Simulation summary

- tetragonal Lu2InGa2N5 (space group I4mm): DFT (r2SCAN) onset energy of strong light absorption (abs. coeff. 10/μm) 2.951 eV, reflectance (589 nm) 26.63 %, index of refraction at 589 nm 3.100, index of refraction at 193 nm 2.191, imaginary refractive index (193 nm) 1.671
- monoclinic FrRbK2Cl4 (space group P2/m): rSCAN onset energy of strong light absorption (abs. coeff. 10/μm) 6.286 eV, reflectance (589 nm) 5.454 %, index of refraction at 589 nm 1.609, imaginary refractive index (589 nm) 0.000, index of refraction at 193 nm 1.964, imaginary refractive index (193 nm) 0.191
- tetragonal AlVO4 (space group I41/amd), lattice fixed to that of ScVO4: N12-SX onset energy of strong light absorption (abs. coeff. 10/μm) 4.514 eV, reflectance (589 nm) 14.09 %, index of refraction at 589 nm 2.202, imaginary refractive index (589 nm) 0.000, index of refraction at 193 nm 2.429, imaginary refractive index (193 nm) 1.147
- ZrS2O8 (space group C2/m), on the lattice of PtS2O8: hybrid DFT (HSE06) onset energy of strong light absorption (abs. coeff. 10/μm) 6.024 eV, reflectance (589 nm) 7.079 %, index of refraction at 589 nm 1.725, imaginary refractive index (589 nm) 0.000, index of refraction at 193 nm 2.175, imaginary refractive index (193 nm) 0.516
- double perovskite Sr2AlTaO6 (space group Fm-3m): r2SCAN0 onset energy of strong light absorption (abs. coeff. 10/μm) 6.882 eV, reflectance (589 nm) 9.994 %, index of refraction at 589 nm 1.925, imaginary refractive index (589 nm) 0.000, index of refraction at 193 nm 2.411, imaginary refractive index (193 nm) 0.016
- CaSnO3 (space group R-3): DFT (PBEsol) onset energy of strong light absorption (abs. coeff. 10/μm) 4.046 eV, reflectance (589 nm) 12.26 %, index of refraction at 589 nm 2.078, imaginary refractive index (589 nm) 0.000, index of refraction at 193 nm 2.429, imaginary refractive index (193 nm) 0.534
- orthorhombic K2PdS2 (space group Cmc21): DFT (PBEsol) onset energy of strong light absorption (abs. coeff. 10/μm) 2.150 eV, reflectance (589 nm) 29.42 %, index of refraction at 589 nm 3.318, imaginary refractive index (589 nm) 0.397, index of refraction at 193 nm 1.612, imaginary refractive index (193 nm) 1.015
- cubic Xe (space group Im-3m), external pressure of 0.5 GPa: HSE06+D3 onset energy of strong light absorption (abs. coeff. 10/μm) 8.105 eV, reflectance (589 nm) 4.276 %, index of refraction at 589 nm 1.521, imaginary refractive index (589 nm) 0.000, index of refraction at 193 nm 1.714, imaginary refractive index (193 nm) 0.000; vs experiment: Xe (solid, Fm-3m) at ambient pressure: refractive index = 1.443 (at 546.1 nm, solid at the triple point)
- tetragonal Ba2OTe (space group P4/nmm), (001) biaxial strain, ε = -3%: hybrid DFT (HSE06) onset energy of strong light absorption (abs. coeff. 10/μm) 3.701 eV, reflectance (589 nm) 15.74 %, index of refraction at 589 nm 2.315, imaginary refractive index (589 nm) 0.000, index of refraction at 193 nm 2.052, imaginary refractive index (193 nm) 1.487
- orthorhombic CuHg2AlTe4 (space group Pmn21), -1% [100] uniaxial strain: DFT (r2SCAN) onset energy of strong light absorption (abs. coeff. 10/μm) 1.839 eV, reflectance (589 nm) 38.72 %, index of refraction at 589 nm 3.938, imaginary refractive index (589 nm) 1.149, index of refraction at 193 nm 1.552, imaginary refractive index (193 nm) 2.095
- CaGeF6 (space group P-31c): hybrid DFT (HSE06) onset energy of strong light absorption (abs. coeff. 10/μm) 9.519 eV, reflectance (589 nm) 2.574 %, index of refraction at 589 nm 1.382, imaginary refractive index (589 nm) 0.000, index of refraction at 193 nm 1.444, imaginary refractive index (193 nm) 0.000
- orthorhombic BaCu2Se2 (space group Pnma), biaxially strained by +3% in the (001) plane, cell otherwise fixed: GW (G₀W₀@r2SCAN) onset energy of strong light absorption (abs. coeff. 10/μm) 2.175 eV, reflectance (589 nm) 29.47 %, index of refraction at 589 nm 3.318, imaginary refractive index (589 nm) 0.415, index of refraction at 193 nm 2.220, imaginary refractive index (193 nm) 1.980
- Ag2Li2TiS4 (space group I-42m), -2% uniaxial strain along [001]: PBE0 onset energy of strong light absorption (abs. coeff. 10/μm) 4.017 eV, reflectance (589 nm) 16.30 %, index of refraction at 589 nm 2.354, imaginary refractive index (589 nm) 0.000, index of refraction at 193 nm 1.567, imaginary refractive index (193 nm) 1.357
- cubic Pb2AlTaO6 (space group Fm-3m): DFT (r2SCAN) onset energy of strong light absorption (abs. coeff. 10/μm) 4.230 eV, reflectance (589 nm) 19.40 %, index of refraction at 589 nm 2.574, imaginary refractive index (589 nm) 0.000, imaginary refractive index (193 nm) 1.583
- tetragonal ordered YSc0.5In0.5N2 (space group I-4m2): DFT (r2SCAN) onset energy of strong light absorption (abs. coeff. 10/μm) 2.195 eV, reflectance (589 nm) 30.27 %, index of refraction at 589 nm 3.398, imaginary refractive index (589 nm) 0.387, index of refraction at 193 nm 2.290, imaginary refractive index (193 nm) 1.425
- MgPbP2 (space group I-42d), +1.6% uniaxial strain along [001]: DFT (r2SCAN) onset energy of strong light absorption (abs. coeff. 10/μm) 1.515 eV, reflectance (589 nm) 35.51 %, index of refraction at 589 nm 3.138, imaginary refractive index (589 nm) 1.530, index of refraction at 193 nm 1.528, imaginary refractive index (193 nm) 2.170
- trigonal MgTiF6 (space group P-31c): hybrid DFT (HSE06) onset energy of strong light absorption (abs. coeff. 10/μm) 6.997 eV, reflectance (589 nm) 4.394 %, index of refraction at 589 nm 1.530, imaginary refractive index (589 nm) 0.000, index of refraction at 193 nm 1.884, imaginary refractive index (193 nm) 0.000
- LaBi2O4Cl (space group P4/mmm), +0.5% biaxial strain in the (001) plane: DFT (r2SCAN) onset energy of strong light absorption (abs. coeff. 10/μm) 3.784 eV, reflectance (589 nm) 18.00 %, index of refraction at 589 nm 2.473, imaginary refractive index (589 nm) 0.039, index of refraction at 193 nm 2.501, imaginary refractive index (193 nm) 1.810
- tetragonal AgAlGeS4 (space group I-4): SCAN0 onset energy of strong light absorption (abs. coeff. 10/μm) 4.422 eV, reflectance (589 nm) 16.69 %, index of refraction at 589 nm 2.381, imaginary refractive index (589 nm) 0.000, index of refraction at 193 nm 2.972, imaginary refractive index (193 nm) 1.251
- In4S2Se3Te (space group Pm): r2SCAN+D3(BJ) onset energy of strong light absorption (abs. coeff. 10/μm) 2.215 eV, reflectance (589 nm) 29.98 %, index of refraction at 589 nm 3.368, imaginary refractive index (589 nm) 0.401, index of refraction at 193 nm 1.974, imaginary refractive index (193 nm) 1.912
- tetragonal K2MgCl2I2 (space group I4/mmm): DFT (PBEsol) onset energy of strong light absorption (abs. coeff. 10/μm) 4.943 eV, reflectance (589 nm) 10.47 %, index of refraction at 589 nm 1.956, imaginary refractive index (589 nm) 0.000, index of refraction at 193 nm 2.442, imaginary refractive index (193 nm) 1.391
- cubic La3Cu3Sb4 (space group I-43d): vdW-DF2 onset energy of strong light absorption (abs. coeff. 10/μm) 1.074 eV, reflectance (589 nm) 57.70 %, index of refraction at 589 nm 4.226, imaginary refractive index (589 nm) 3.557, index of refraction at 193 nm 1.012, imaginary refractive index (193 nm) 2.002
- rhombohedral MnPt3O8 (space group R-3m): r2SCAN+rVV10 onset energy of strong light absorption (abs. coeff. 10/μm) 2.341 eV, reflectance (589 nm) 28.95 %, index of refraction at 589 nm 3.296, imaginary refractive index (589 nm) 0.316, index of refraction at 193 nm 1.581, imaginary refractive index (193 nm) 1.630
- Zn2Pb3S3Se2 (space group R-3m): hybrid DFT (HSE06) onset energy of strong light absorption (abs. coeff. 10/μm) 2.008 eV, reflectance (589 nm) 43.89 %, index of refraction at 589 nm 4.813, imaginary refractive index (589 nm) 0.722, index of refraction at 193 nm 1.136, imaginary refractive index (193 nm) 1.928